Computed values

compound, space group, case, method, remark, result
quartz (silica), "P3_221, trigonal", "complex formed by a boron-for-silicon substitution and a sodium interstitial defect, charge +1, spin 1/2, about C1 symmetry, nucleus: B with 3 O at 1.35 to 1.39 Å, part of the defect, 2.57 Å from the atom with the most spin", HSE, not fully relaxed, quadrupole coupling eQVzz/h of ¹¹B 3.38 MHz; field-gradient asymmetry η 0.25; net spin on the atom (in its Voronoi cell) -0.002 electrons; net p spin on the atom (in its PAW sphere) -0.001 electrons
hydroxylated m-HfO2(-111) slab with 2.3 singly coordinated and 2.3 bridge-bonded OH groups per nm² of surface, -, "C atom (bonded to O and 2 C; one of 2 alike) of intact adsorbed 2,2,6,6-tetramethyl-3,5-heptanedione (enol), surface concentration Γ = 0.57 nm⁻²", PBEsol ΔSCF on r2SCAN+rVV10 geometries, "its lab check passed, but had no case like this; at best metastable, as a reacted form is lower; less sure, as electrons probably drifted into a level that the hole pulls down", "core-level C 1s binding energy (from the vacuum level of the adsorbate-free surface, calibrated to one measured line) 292.39 eV"